DFT results

Compound; Symmetry; System; Functional; Remark; Result
gas-phase dissociative electron attachment e⁻ + MoCp2H2 → MoCp2H + H⁻; -; -; PBE0-D3(BJ)//ωB97X-D3(BJ); not checked against measurements; thermochemical threshold energy at 0 K 2.12 eV
zinc-blende InP; F-43m; Sn migration by the vacancy mechanism, path: the lowest for long-range travel, on In's site, paired with a vacancy of In, charge -2; PBEsol; the same calculation in r2SCAN missed its lab check; "lowest principal value of the saddle's elastic dipole less the ground state's orientation average (positive if it expands the crystal) -1.4 eV; middle principal value of the saddle's elastic dipole less the ground state's orientation average (positive if it expands the crystal) 0.9 eV; highest principal value of the saddle's elastic dipole less the ground state's orientation average (positive if it expands the crystal) 5.6 eV"
CH2CCH2 adspecies on the Si-terminated (011) surface of IrSi (cell axes b < a < c); -; -; RPBE//rev-vdW-DF2; the same calculation in rev-vdW-DF2 missed its lab check; "adsorption energy (negative if bound) -0.93 eV; formation energy (against CH4(g) and H2(g)) 3.91 eV"
NiSi(111) slab with one Ag atom substituted at the Ni site 0.5 Å below its Ni/Si-terminated surface; -; b < a < c setting; r2SCAN+rVV10 on rescaled rev-vdW-DF2 geometries; the same calculation in rev-vdW-DF2 missed its lab check on pure metals; "substitution energy (Ag taken from solid Ag, Ni returned to ferromagnetic solid Ni) 1.05 eV; segregation energy (from the like site 4.0 Å deep, negative if this site is favored) -1.46 eV"
electron-induced ion-pair dissociation of gaseous CoI(CO)2 into CO⁺ and CoI(CO)⁻; -; -; PBE0-D3(BJ)//ωB97X-D3(BJ); not checked against measurements; thermochemical threshold energy at 0 K 13.28 eV
two-atom system of uncharged Ni and W in free space; -; different orbitals for different spins, lowest state found; scalar-relativistic r2SCAN; -; "expectation value of S² (0.35 Å apart) 2.02; expectation value of S² (0.4 Å apart) 2.03; expectation value of S² (0.45 Å apart) 2.01; expectation value of S² (0.5 Å apart) 2.02; expectation value of S² (0.6 Å apart) 6.01; expectation value of S² (0.7 Å apart) 6.02"
baddeleyite (zirconium dioxide); -; hydrogen interstitial (H_i), q = +1, without phonon-carrier scattering, orientational average; PBEsol (partly with r2SCAN force constants) + T-matrix and Boltzmann transport; "the same calculation in r2SCAN missed its lab check on dopants that give free carriers; the defect's scattering is probably a little low; the host's anharmonic force constants fit less well than usual"; "lattice thermal conductivity at 300 K (1e17 defects/cm³) 10.7 W/(m K); lattice thermal conductivity at 300 K (1e18 defects/cm³) 10.7 W/(m K); lattice thermal conductivity at 300 K (1e19 defects/cm³) 10.7 W/(m K); lattice thermal conductivity at 300 K (1e20 defects/cm³) 10.3 W/(m K); lattice thermal conductivity at 300 K (1e21 defects/cm³) 8.24 W/(m K)"
the reaction Pt(acac)2(g) + 3 SiH2I2(g) → PtSi(s) + 2 CH3C(O)CHCCH2(g) + 2 SiI2(g) + H2(g) + 2 H2O(g) + 2 HI(g); -; acac: acetylacetonate; rev-vdW-DF2; this method missed its lab check, putting depositions too far uphill; "electronic reaction energy 4.62 eV; reaction free energy with each gas at 1 bar (200 °C) 0.46 eV; reaction free energy with each gas at 1 bar (300 °C) -0.34 eV; reaction free energy with each gas at 1 bar (400 °C) -1.14 eV"
gas-phase reaction HfCl3(OiPr) → HfCl3 + OiPr; -; -; PBE0-D3(BJ); not checked against measurements; "bond dissociation enthalpy at 298 K 504.0 kJ/mol; reaction entropy at 298 K and 1 bar 163 J/(mol K)"
CF4 adsorbed on hydroxylated hexagonal La2O3(0001) with 10.0 OH per nm²; -; molecular adsorbate, areal density 0.83 nm⁻²; r2SCAN+rVV10; "one of several forms of this termination; the surface is metastable, as it has a lower form"; "deformation energy of the surface 0.01 eV; deformation energy of the adsorbate 0.00 eV; interaction energy of the deformed adsorbate and surface -0.31 eV; nonlocal dispersion term of the adsorption energy -0.21 eV; zero-point energy change on adsorption 0.01 eV; highest harmonic wavenumber of the adsorbate 1239 cm-1"
gas-phase dissociative ionization e⁻ + CF3CF=CHF → CF3CCHF⁺ (rearranged) + F + 2 e⁻; -; parent molecule: (Z)-1,2,3,3,3-pentafluoropropene; r2SCAN-D4//ωB97X-D3(BJ); -; thermochemical threshold energy at 0 K 12.74 eV
amorphous Ga-Zn mixed oxide with a molar Ga-to-Zn ratio of 2:1; -; "O atom (neighbours Ga at 1.80 Å (which has 4 O), Zn at 1.90 Å (4 O), Ga at 1.98 Å (5 O); 2.53 Å from the defect) at an O vacancy (charge +1; the missing O was bonded to 3 Ga; nearest metals Ga at 1.5 Å, Ga at 2.0 Å, Ga at 2.9 Å, Zn at 3.4 Å and Ga at 3.5 Å)"; LAK on r2SCAN geometries; "a learned potential made the glass; this form is never the stable one in HSE06"; "net s spin on the atom (in its PAW sphere) 0.004 electrons; net p spin on the atom (in its PAW sphere) 0.043 electrons"
amorphous SiO2 with 1.4 free OH per nm²; -; etch step (*O)3Si(OH) + HF(g) → (*O)2SiF(OH) + *OH (HF breaking the Si-O back bond, with a neighbouring group of the surface as the proton's relay), at the Si that starts bonded to O at 1.62, O at 1.64, O at 1.64 and O at 1.66 Å, whose 1.64 Å bond breaks, 1.45 nm² cell; HSE06-D3(BJ)//r2SCAN+rVV10; "one patch of a glass that a learned potential made; one site of one small amorphous model; the surface is metastable, as it has a lower form"; "calculated gap of the thin slab with its surface states (before the step) 6.90 eV; highest occupied level of the slab (before the step, relative to vacuum) -8.95 eV; lowest unoccupied level of the slab (before the step, relative to vacuum) -2.05 eV"
Rh(211) surface reaction between an adsorbed hfac ligand and CH3OH* that produces H(hfac)* and CH3O*; -; Hhfac: hexafluoroacetylacetone (enol), hfac: hexafluoroacetylacetonate; optB88-vdW//rev-vdW-DF2; not checked against measurements; reaction energy (each species adsorbed separately) -0.39 eV
bare Ir(111) surface; -; "C atom (bonded to H, 2 C and Co; one of 5 alike) of intact adsorbed CoCp(CO)2, adsorbate coverage of 0.98 per nm²"; r2SCAN on r2SCAN+rVV10 geometries; "partly dissociated, with a bond stretched by over 18%; at best metastable, as a reacted form is lower"; "Bader charge of C (ground state) -0.11 e; Bader charge of C (with the core hole, counting its charge) -1.24 e; adsorbate's gain of Bader electrons with the core hole (which overstates the charge transfer) 0.81; range of the initial-state C 1s shifts over the like atoms (highest less lowest) 0.11 eV"
O-deficient, Sc-doped monoclinic ZrO2 (P21/c), 6.25% of cation sites holding Sc and 1.56% of O sites empty for charge neutrality; -; on a (001) polar-phase template at +3% epitaxial strain, in its own energetically favored orientation, one Zr30Sc2O63 quasirandom configuration; r2SCAN; not checked against measurements; energy relative to the polar Pca21 film -110.0 meV per formula unit